First-principles data

Q: What does DFT (r2SCAN) give for Tm3Ni6Ge2 [Im-3m]?
A: The enthalpy of formation is -0.62 eV/atom.

Task: estimate the hybrid DFT (HSE06) result for CsGaSe2 [C2/c].
Answer: enthalpy of formation -1.12 eV/atom